Computed values

Mg₂TiGeO₆ (#146)
functional: LDA
electron effective mass: 1.27 m0

Ga₃AlB₂N₆ (#8)
functional: PBEsol
electron effective mass: 0.38 m0

lithium nitride hydride (Li₄NH) (#88), (100) plane strained biaxially by +1%
functional: revPBE+D3(BJ)
electron effective mass: 0.61 m0

Ca₆As₂Cl₃Br₃ (#47), (001) plane strained biaxially by -4.5%
functional: PBEsol
electron effective mass: 0.33 m0